| Crystal | Space group | Case | Theory | Remark | ω_max(Γ) [cm⁻¹] |
|---|---|---|---|---|---|
| rhombohedral Cd4ZnS2Se3 | R3m, No. 160 | (0001) in-plane biaxial strain of -1% | PET-OMAD-S (machine-learned potential) | without LO-TO splitting | 296 |
| NiGaO3 | P63/mmc | +1% biaxial strain in the (11-20) plane, other dimensions held | r2SCAN | without LO-TO splitting | 715 |
| rhombohedral SnMnLa2 | R3m, No. 160 | - | PBEsol | not the ground state; without LO-TO splitting | 202 |
| Au2Al2SeS3 | C2 | - | PBEsol | without LO-TO splitting | 420 |
| rhombohedral InBPSb | R3m, No. 160 | - | MACE-MPA-0 (machine-learned potential) | without LO-TO splitting | 522 |
| orthorhombic Pd2Nb | Immm, No. 71 | - | r2SCAN | without LO-TO splitting | 196 |
| CsLaO2 | R-3m | - | PBEsol | without LO-TO splitting | 410 |
| Li2InGaSe4 | I-4 | at 8 GPa | PBEsol | without LO-TO splitting | 509 |
| hexagonal Zr2NTe | P63/mmc, No. 194 | - | PET-MAD-S 1.6 (machine-learned potential) | without LO-TO splitting | 443 |
| rhombohedral TeO3 | R-3c, No. 167 | (11-20) in-plane biaxial strain of -4.5% | PBEsol | without LO-TO splitting | 837 |
| SnGe6Si | P3m1 | at 0.5 GPa | N12 | without LO-TO splitting | 364 |
| trigonal PtSnZr2S8 | P3m1, No. 156 | with the lattice vectors of Zr2SnPtSe8 | rVV10 | without LO-TO splitting | 307 |